Crystal  Symmetry  Case  Method  Remark  Result
Ba2MgSn6  P-3m1  (11-20) surface, 13.9 Å film  r2SCAN meta-GGA  -  average nearest-neighbour interatomic distance 3.096 Å; separation of the film's two opposite outermost atomic planes 13.28 Å; shortest interatomic distance 2.942 Å
Ga2NP  -  (110) film, about 9 Å thick (on the ordered crystal's own axes), with Sb for the outermost P  sX-LDA  -  E_vac − E_CBM 3.90 eV
Sn₂Ge₃S₂Se₃  Cm  -  MACE-MPA-0 (machine-learned potential)  -  G_Hill 13.52 GPa; VRH Young's modulus 35.66 GPa; ν_VRH 0.319; longitudinal acoustic velocity (polycrystalline average) 3.137 km/s; aggregate shear-wave velocity VS 1.617 km/s; θD from elastic constants 186.1 K
TaMoCo₄Pt₂  Amm2  neutral tantalum on the platinum site (Ta_Pt) (site 1 of 2), supercell size: 32 atoms, reference: pure elements  DFT (PBEsol)  -  ΔEf 1.41 eV
TaRhNiZn  I4̄m2  tantalum-site titanium (Ti_Ta), 1/8 substitution  r²SCAN+SOC  doubtful: the average over energy may be far from the value at the Fermi level itself, and can even change the other way  near-Fermi-level density of states (DOS, window half-width ≈ 0.4 eV) 0.369 states/eV per atom
Y₂CuTe  Cmcm  -  r²SCAN+SOC  -  calculated bandgap energy 0.00 eV
HfZrCrMn₃  R3m  -  r2SCAN meta-GGA  doubtful  near-Fermi-level density of states (DOS, window half-width ≈ 0.4 eV) 0.637 states/eV per atom; spin polarization P close to the Fermi level 5.10 %; largest single-site spin moment (m_max) 2.133 μ_B
Sb₄Se₃Te₃  Immm  (010) surface plane, film thickness 6.0 Å  HISS  -  work function Φ 4.05 eV